MnFe3O5 [Cmcm] / r²SCAN+U / field gradient Vzz (Mn): 5.35 ×10²¹ V/m² / field gradient's asymmetry (Mn): 0.39 / quadrupole coupling size (Mn): 42.7 MHz / highest NQR line (Mn): 12.4 MHz